At the LAK level, ε-TiH2 (I4/mmm) (r2SCAN structure) shows a product ρλ of resistivity and mean free path (constant mean free path, along a) of 15.9 ×10⁻¹⁶ Ω m², a product ρλ of resistivity and mean free path (constant mean free path, along c) of 14.4 ×10⁻¹⁶ Ω m² and a product ρλ of resistivity and mean free path (constant mean free path, from the conductivity's mean over directions) of 15.4 ×10⁻¹⁶ Ω m².
According to TASK, IrAl3 (P6_3/mmc, #194) (remark: not checked against measurements; the lattice has imaginary phonons at 295 K in one or more functionals) has a product ρλ of resistivity and mean free path (constant mean free path, along a) of 38.9 ×10⁻¹⁶ Ω m², a product ρλ of resistivity and mean free path (constant mean free path, along c) of 26.9 ×10⁻¹⁶ Ω m² and a product ρλ of resistivity and mean free path (constant mean free path, averaged over directions) of 33.9 ×10⁻¹⁶ Ω m².
At the PBEsol level, D0a Ni3Mo (r2SCAN structure, axes a < c < b) shows a product ρλ of resistivity and mean free path (constant mean free path, along a) of 20.0 ×10⁻¹⁶ Ω m², a product ρλ of resistivity and mean free path (constant mean free path, along b) of 4.83 ×10⁻¹⁶ Ω m², a product ρλ of resistivity and mean free path (constant mean free path, along c) of 29.0 ×10⁻¹⁶ Ω m² and a product ρλ of resistivity and mean free path (constant mean free path, from the conductivity's mean over directions) of 10.3 ×10⁻¹⁶ Ω m².
According to TASK, L12 ScGa3 (Pm-3m) (remark: not checked against measurements) has a product ρλ of resistivity and mean free path (constant mean free path) of 9.44 ×10⁻¹⁶ Ω m².
At the r2SCAN + SOC level, L12 lanthanum tristannide (Pm-3m, #221) (remark: not checked against measurements; the lattice has imaginary phonons at 295 K in one or more functionals) shows a product ρλ of resistivity and mean free path (constant mean free path) of 10.3 ×10⁻¹⁶ Ω m².
According to PBEsol, indium triphosphide (R-3m, #166) (r2SCAN structure) has a product ρλ of resistivity and mean free path (constant mean free path, along a) of 58.7 ×10⁻¹⁶ Ω m², a product ρλ of resistivity and mean free path (constant mean free path, along c) of 61.7 ×10⁻¹⁶ Ω m² and a product ρλ of resistivity and mean free path (constant mean free path, from the conductivity's mean over directions) of 59.7 ×10⁻¹⁶ Ω m².
At the HSE06 level, In3Te4 (R-3m) (r2SCAN structure) (remark: without dispersion, so weakly bound layers or chains may lie too far apart) shows a product ρλ of resistivity and mean free path (constant mean free path, along a) of 30.7 ×10⁻¹⁶ Ω m², a product ρλ of resistivity and mean free path (constant mean free path, along c) of 219 ×10⁻¹⁶ Ω m² and a product ρλ of resistivity and mean free path (constant mean free path, from the conductivity's mean over directions) of 43.1 ×10⁻¹⁶ Ω m².
According to r2SCAN + SOC, B20 AlPt (P2_13, #198) (remark: not checked against measurements) has a product ρλ of resistivity and mean free path (constant mean free path) of 39.2 ×10⁻¹⁶ Ω m².
According to PBEsol, Na2AuSn3 (P63/mmc) (r2SCAN structure) has a product ρλ of resistivity and mean free path (constant mean free path, along a) of 49.2 ×10⁻¹⁶ Ω m², a product ρλ of resistivity and mean free path (constant mean free path, along c) of 44.6 ×10⁻¹⁶ Ω m² and a product ρλ of resistivity and mean free path (constant mean free path, from the conductivity's mean over directions) of 47.5 ×10⁻¹⁶ Ω m².
At the r2SCAN + SOC level, K3Hg11 (Immm) (r2SCAN structure, axes a < b < c) shows a product ρλ of resistivity and mean free path (constant mean free path, along a) of 27.0 ×10⁻¹⁶ Ω m², a product ρλ of resistivity and mean free path (constant mean free path, along b) of 36.6 ×10⁻¹⁶ Ω m², a product ρλ of resistivity and mean free path (constant mean free path, along c) of 34.2 ×10⁻¹⁶ Ω m² and a product ρλ of resistivity and mean free path (constant mean free path, from the conductivity's mean over directions) of 32.1 ×10⁻¹⁶ Ω m².
At the HSE06 level, Bi2Ir2O7 (Fd-3m) (r2SCAN structure) shows a product ρλ of resistivity and mean free path (constant mean free path) of 23.0 ×10⁻¹⁶ Ω m².
According to HSE06, TaPbSe2 (P-6m2, #187) (r2SCAN structure) (remark: the lattice has imaginary phonons at 295 K in one or more functionals) has a product ρλ of resistivity and mean free path (constant mean free path, along a) of 14.7 ×10⁻¹⁶ Ω m², a product ρλ of resistivity and mean free path (constant mean free path, along c) of 55.5 ×10⁻¹⁶ Ω m² and a product ρλ of resistivity and mean free path (constant mean free path, from the conductivity's mean over directions) of 19.4 ×10⁻¹⁶ Ω m².
According to LAK, Ti3Rh5 (Pbam) (r2SCAN structure, axes c < a < b) has a product ρλ of resistivity and mean free path (constant mean free path, along a) of 23.5 ×10⁻¹⁶ Ω m², a product ρλ of resistivity and mean free path (constant mean free path, along b) of 15.6 ×10⁻¹⁶ Ω m², a product ρλ of resistivity and mean free path (constant mean free path, along c) of 18.5 ×10⁻¹⁶ Ω m² and a product ρλ of resistivity and mean free path (constant mean free path, from the conductivity's mean over directions) of 18.6 ×10⁻¹⁶ Ω m².
According to r²SCAN, Ag2SrSi2 (I4/mmm, #139) (remark: not checked against measurements) has a product ρλ of resistivity and mean free path (constant mean free path, along a) of 17.5 ×10⁻¹⁶ Ω m², a product ρλ of resistivity and mean free path (constant mean free path, along c) of 12.5 ×10⁻¹⁶ Ω m² and a product ρλ of resistivity and mean free path (constant mean free path, averaged over directions) of 15.4 ×10⁻¹⁶ Ω m².
At the PBEsol level, Rh2YSi2 (I4/mmm, #139) (remark: not checked against measurements) shows a product ρλ of resistivity and mean free path (constant mean free path, along a) of 19.0 ×10⁻¹⁶ Ω m², a product ρλ of resistivity and mean free path (constant mean free path, along c) of 10.9 ×10⁻¹⁶ Ω m² and a product ρλ of resistivity and mean free path (constant mean free path, averaged over directions) of 15.2 ×10⁻¹⁶ Ω m².
At the PBEsol level, Na3B20 (Cmmm) (r2SCAN structure, axes c < a < b) shows a product ρλ of resistivity and mean free path (constant mean free path, along a) of 22.9 ×10⁻¹⁶ Ω m², a product ρλ of resistivity and mean free path (constant mean free path, along b) of 65.4 ×10⁻¹⁶ Ω m², a product ρλ of resistivity and mean free path (constant mean free path, along c) of 44.5 ×10⁻¹⁶ Ω m² and a product ρλ of resistivity and mean free path (constant mean free path, from the conductivity's mean over directions) of 36.8 ×10⁻¹⁶ Ω m².
According to TASK, titanium silicon carbide (P6_3/mmc, #194) (remark: not checked against measurements) has a product ρλ of resistivity and mean free path (constant mean free path, along a) of 15.3 ×10⁻¹⁶ Ω m², a product ρλ of resistivity and mean free path (constant mean free path, along c) of 13.9 ×10⁻¹⁶ Ω m² and a product ρλ of resistivity and mean free path (constant mean free path, averaged over directions) of 14.8 ×10⁻¹⁶ Ω m².
According to r²SCAN, Pt3Ge2 (Cmcm) (r2SCAN structure, axes a < c < b) has a product ρλ of resistivity and mean free path (constant mean free path, along a) of 9.17 ×10⁻¹⁶ Ω m², a product ρλ of resistivity and mean free path (constant mean free path, along b) of 16.6 ×10⁻¹⁶ Ω m², a product ρλ of resistivity and mean free path (constant mean free path, along c) of 16.4 ×10⁻¹⁶ Ω m² and a product ρλ of resistivity and mean free path (constant mean free path, from the conductivity's mean over directions) of 13.0 ×10⁻¹⁶ Ω m².
According to LAK, Ni3Sn-type LaAl3 (P63/mmc) (r2SCAN structure) has a product ρλ of resistivity and mean free path (constant mean free path, along a) of 37.2 ×10⁻¹⁶ Ω m², a product ρλ of resistivity and mean free path (constant mean free path, along c) of 13.0 ×10⁻¹⁶ Ω m² and a product ρλ of resistivity and mean free path (constant mean free path, from the conductivity's mean over directions) of 22.9 ×10⁻¹⁶ Ω m².
According to r2SCAN + SOC, Ga9Ni13 (C2/m, #12) (r2SCAN structure, axes b < c < a) has a product ρλ of resistivity and mean free path (constant mean free path, from the conductivity's mean over directions) of 17.0 ×10⁻¹⁶ Ω m².
According to r2SCAN + SOC, Ga3Zr2 (Fdd2, #43) (r2SCAN structure, axes c < a < b) has a product ρλ of resistivity and mean free path (constant mean free path, along a) of 22.9 ×10⁻¹⁶ Ω m², a product ρλ of resistivity and mean free path (constant mean free path, along b) of 26.8 ×10⁻¹⁶ Ω m², a product ρλ of resistivity and mean free path (constant mean free path, along c) of 13.7 ×10⁻¹⁶ Ω m² and a product ρλ of resistivity and mean free path (constant mean free path, from the conductivity's mean over directions) of 19.5 ×10⁻¹⁶ Ω m².
According to HSE06, Ir3Hf (Pm-3m, #221) (r2SCAN structure) has a product ρλ of resistivity and mean free path (constant mean free path) of 9.63 ×10⁻¹⁶ Ω m².
At the LAK level, Ga9Rh2 (P2_1/c, #14) (r2SCAN structure, axes b < a < c) shows a product ρλ of resistivity and mean free path (constant mean free path, from the conductivity's mean over directions) of 28.2 ×10⁻¹⁶ Ω m².
At the LAK level, CsCl-type AlIr (remark: not checked against measurements) shows a product ρλ of resistivity and mean free path (constant mean free path) of 26.5 ×10⁻¹⁶ Ω m².
According to RPBE, ThCr2Si2-type Ir2YSi2 (remark: not checked against measurements) has a product ρλ of resistivity and mean free path (constant mean free path, along a) of 21.2 ×10⁻¹⁶ Ω m², a product ρλ of resistivity and mean free path (constant mean free path, along c) of 12.0 ×10⁻¹⁶ Ω m² and a product ρλ of resistivity and mean free path (constant mean free path, averaged over directions) of 16.9 ×10⁻¹⁶ Ω m².
According to r2SCAN + SOC, ψ-In2Au3 (r2SCAN structure) (remark: the lattice has imaginary phonons at 295 K in one or more functionals) has a product ρλ of resistivity and mean free path (constant mean free path, along a) of 12.2 ×10⁻¹⁶ Ω m², a product ρλ of resistivity and mean free path (constant mean free path, along c) of 16.5 ×10⁻¹⁶ Ω m² and a product ρλ of resistivity and mean free path (constant mean free path, from the conductivity's mean over directions) of 13.3 ×10⁻¹⁶ Ω m².
At the LAK level, ThCr2Si2-type Co2ScSi2 (r2SCAN structure) shows a product ρλ of resistivity and mean free path (constant mean free path, along a) of 18.2 ×10⁻¹⁶ Ω m², a product ρλ of resistivity and mean free path (constant mean free path, along c) of 10.5 ×10⁻¹⁶ Ω m² and a product ρλ of resistivity and mean free path (constant mean free path, from the conductivity's mean over directions) of 14.6 ×10⁻¹⁶ Ω m².
At the LAK level, GaAu2 (Cmc2_1, #36) (r2SCAN structure, axes a < c < b) shows a product ρλ of resistivity and mean free path (constant mean free path, along a) of 23.0 ×10⁻¹⁶ Ω m², a product ρλ of resistivity and mean free path (constant mean free path, along b) of 25.1 ×10⁻¹⁶ Ω m², a product ρλ of resistivity and mean free path (constant mean free path, along c) of 27.0 ×10⁻¹⁶ Ω m² and a product ρλ of resistivity and mean free path (constant mean free path, from the conductivity's mean over directions) of 24.9 ×10⁻¹⁶ Ω m².
According to HSE06, Bi3PbIn4 (I4/mcm, #140) (r2SCAN structure) (remark: without dispersion, so weakly bound layers or chains may lie too far apart) has a product ρλ of resistivity and mean free path (constant mean free path, along a) of 18.3 ×10⁻¹⁶ Ω m², a product ρλ of resistivity and mean free path (constant mean free path, along c) of 56.0 ×10⁻¹⁶ Ω m² and a product ρλ of resistivity and mean free path (constant mean free path, from the conductivity's mean over directions) of 23.6 ×10⁻¹⁶ Ω m².
According to PBEsol, SnAgY (P6_3mc, #186) (r2SCAN structure) has a product ρλ of resistivity and mean free path (constant mean free path, along a) of 56.2 ×10⁻¹⁶ Ω m², a product ρλ of resistivity and mean free path (constant mean free path, along c) of 118 ×10⁻¹⁶ Ω m² and a product ρλ of resistivity and mean free path (constant mean free path, from the conductivity's mean over directions) of 68.1 ×10⁻¹⁶ Ω m².
At the PBEsol level, pentamagnesium digallide (Ibam, #72) (r2SCAN structure, axes c < a < b) shows a product ρλ of resistivity and mean free path (constant mean free path, along a) of 14.9 ×10⁻¹⁶ Ω m², a product ρλ of resistivity and mean free path (constant mean free path, along b) of 13.6 ×10⁻¹⁶ Ω m², a product ρλ of resistivity and mean free path (constant mean free path, along c) of 15.1 ×10⁻¹⁶ Ω m² and a product ρλ of resistivity and mean free path (constant mean free path, from the conductivity's mean over directions) of 14.5 ×10⁻¹⁶ Ω m².
At the r²SCAN level, ZrNiH3 (Cmcm) (r2SCAN structure, axes a < c < b) shows a product ρλ of resistivity and mean free path (constant mean free path, along a) of 11.9 ×10⁻¹⁶ Ω m², a product ρλ of resistivity and mean free path (constant mean free path, along b) of 18.1 ×10⁻¹⁶ Ω m², a product ρλ of resistivity and mean free path (constant mean free path, along c) of 14.3 ×10⁻¹⁶ Ω m² and a product ρλ of resistivity and mean free path (constant mean free path, from the conductivity's mean over directions) of 14.4 ×10⁻¹⁶ Ω m².